1. H2O2-driven aqueous oxidation of the Si-C bond of the cluster SiF3-CH2SiH3, modelling SiC or SiCO, 3 further explicit waters, etchant at 1 mol/L, multistep oxidation: PBE0-D3(BJ)/SMD//B3LYP-D4 (remark: this method missed its lab check) Gibbs energy of the reactant complex relative to the separated reactants (25 °C) 34.1 kJ/mol, Gibbs energy of the intermediate relative to the separated reactants (adduct, 25 °C) 49.4 kJ/mol, Gibbs energy of the second transition state relative to the separated reactants (Si-O forms, C-O forms, Si-C breaks, O-O breaks and H transfer, 25 °C) 115.4 kJ/mol, Gibbs energy of the product complex relative to the separated reactants (25 °C) -278.8 kJ/mol
2. Si-C bond-breaking step in the aqueous etch of Si(OSiH3)2(OH)-CH3 (low-k organosilicate glass cluster model) by two HF, 3 further explicit waters, etchant at 1 mol/L, its parts already together, associative path: ωB97M-V/SMD//B3LYP-D4 (remark: this method missed its lab check) Gibbs energy of the reactant complex relative to the separated reactants (25 °C) 32.8 kJ/mol, Gibbs energy of the first transition state relative to the separated reactants (Si-F forms and H transfer, 25 °C) 74.4 kJ/mol, Gibbs energy of the intermediate relative to the separated reactants (adduct, 25 °C) 59.7 kJ/mol, Gibbs energy of the second transition state relative to the separated reactants (Si-C breaks and 2 H transfers, 25 °C) 175.2 kJ/mol, Gibbs energy of the product complex relative to the separated reactants (25 °C) -78.1 kJ/mol
3. Si nitride Si-N bond cleavage by H2PO4⁻ (Si(NH2)(OH)2-NHSiH3 cluster, aqueous phase), 3 further explicit waters, etchant at 1 mol/L, associative path: PBE0-D3(BJ)/SMD//B3LYP-D4 (remark: this method missed its lab check) Gibbs energy of the reactant complex relative to the separated reactants (25 °C) -7.2 kJ/mol, Gibbs energy of the first transition state relative to the separated reactants (Si-O forms, 25 °C) 21.5 kJ/mol, Gibbs energy of the first intermediate relative to the separated reactants (adduct, 25 °C) -30.2 kJ/mol, Gibbs energy of the second transition state relative to the separated reactants (H transfer, 25 °C) -1.2 kJ/mol, Gibbs energy of the second intermediate relative to the separated reactants (adduct, 25 °C) -8.6 kJ/mol, Gibbs energy of the third transition state relative to the separated reactants (Si-N breaks, 25 °C) 5.8 kJ/mol
4. cleavage of the Al-O bond in Al(OH)2(H2O)-OSi(OH)3 (a model cluster for Al silicate) by aqueous HCl, 3 further explicit waters, etchant at 1 mol/L, its parts already together, a path on which the metal first binds the new group: r2SCAN-D4/SMD//B3LYP-D4 (remark: this method missed its lab check; includes the metal's uptake of water; the metal may hold too few waters; forms with a further bridge, which can be much lower, were left out) Gibbs energy of the reactant complex relative to the separated reactants (25 °C) -43.3 kJ/mol
5. OH⁻-mediated aqueous cleavage, with N(CH3)4⁺, of the Si-Si bond of SiH2-Si on a cage edge, in a ten-atom silicon cluster model capped with H mimicking a (100) face, 3 further explicit waters, etchant at 1 mol/L, its parts already together, associative path: r2SCAN-D4/SMD//B3LYP-D4 (remark: this method missed its lab check) Gibbs energy of the reactant complex relative to the separated reactants (25 °C) 27.8 kJ/mol, Gibbs energy of the first transition state relative to the separated reactants (Si-O forms, 25 °C) 43.1 kJ/mol, Gibbs energy of the first intermediate relative to the separated reactants (adduct, 25 °C) 19.5 kJ/mol, Gibbs energy of the second intermediate relative to the separated reactants (with the bond broken and a new group on the center, 25 °C) 11.3 kJ/mol, Gibbs energy of the third transition state relative to the separated reactants (H transfer, 25 °C) 15.6 kJ/mol, Gibbs energy of the product complex relative to the separated reactants (25 °C) -48.4 kJ/mol
6. Sc-N hydrolysis step in acidic wet etching of ScN (modeled by the Sc(OH)2(H2O)-NHSc(OH)2(H2O) cluster) with aqueous H3O⁺, 3 further explicit waters, etchant at 1 mol/L, hydrolysis: LC-ωPBE-D3(BJ)/SMD//B3LYP-D4 (remark: this method missed its lab check; includes the metal's uptake of water; the metal may hold too few waters; forms with a further bridge, which can be much lower, were left out) Gibbs energy of the reactant complex relative to the separated reactants (25 °C) -115.2 kJ/mol, Gibbs energy of the transition state relative to the separated reactants (Sc-N breaks and 2 H transfers, 25 °C) -61.5 kJ/mol, Gibbs energy of the product complex relative to the separated reactants (25 °C) -167.9 kJ/mol
7. hydrolysis of the Si-Si bond in Si(SiH3)F2-SiH3 (a cluster model of silicon) in aqueous solution, 6 further explicit waters, in pure water, associative path: r2SCAN-D4/SMD//B3LYP-D4 (remark: this method missed its lab check) Gibbs energy of the reactant complex relative to the separated reactants (25 °C) 21.7 kJ/mol, Gibbs energy of the first transition state relative to the separated reactants (Si-O forms and H transfer, 25 °C) 30.2 kJ/mol, Gibbs energy of the first intermediate relative to the separated reactants (adduct, 25 °C) 9.0 kJ/mol, Gibbs energy of the second transition state relative to the separated reactants (Si-Si breaks, 25 °C) 59.8 kJ/mol, Gibbs energy of the second intermediate relative to the separated reactants (with the bond broken and a new group on the center, 25 °C) 49.9 kJ/mol, Gibbs energy of the product complex relative to the separated reactants (25 °C) -96.4 kJ/mol
8. the aqueous cleavage of the Si-O bond of Si(OH)3-OB(OH)3⁻ (a cluster model of borosilicate glass) by HF with HCl, 3 further explicit waters, etchant at 1 mol/L, its parts already together, associative path: ωB97M-V/SMD//B3LYP-D4 (remark: this method missed its lab check) Gibbs energy of the reactant complex relative to the separated reactants (25 °C) -30.2 kJ/mol, Gibbs energy of the first transition state relative to the separated reactants (Si-F forms, 25 °C) 10.0 kJ/mol, Gibbs energy of the first intermediate relative to the separated reactants (adduct, 25 °C) -6.6 kJ/mol, Gibbs energy of the second intermediate relative to the separated reactants (adduct, 25 °C) -23.7 kJ/mol, Gibbs energy of the third transition state relative to the separated reactants (H transfer, 25 °C) 1.9 kJ/mol, Gibbs energy of the third intermediate relative to the separated reactants (adduct, 25 °C) -10.2 kJ/mol